First-principles data

CuNb2Sb3 (space group P-4m2), ε_[001] = -0.75%, uniaxial by DFT-PBEsol (remark: without LO-TO splitting) -> highest-frequency Γ mode without LO–TO splitting 233 cm-1